Compound	Symmetry	Theory	Calculated lowest unoccupied minus highest occupied band energy on the Brillouin-zone sampling grid (can exceed the band gap, 0 if smaller than 0.1 eV) [eV]
VGa5La3O14	P321	r²SCAN	0.39
Nb2VO7	Cm	r²SCAN	0.00
VCdNa2F7	Imma	r²SCAN	0.99
V3Ta2Si	P63/mmc	PBE	0.00